{"formula": "CsRb2FeF5", "sg": "P4/mbm, No. 127", "xc": "PBE+U", "net moment [μB/atom]": 0.44}
{"formula": "MnWP2", "sg": "P-6m2, No. 187", "case": "at p = 3 GPa", "xc": "SCAN", "net moment [μB/atom]": 0.00}